Computed values

According to r²SCAN+U, EuCdPH (No. 166) has a divalent-to-trivalent valence transition energy of 1.17 eV per ion and a divalent-to-trivalent volume collapse of 10.2 %.

At the r²SCAN+U level, LiEu3N2 (No. 166) shows a divalent-to-trivalent valence transition energy of 0.01 eV per ion and a divalent-to-trivalent volume collapse of 12.5 %.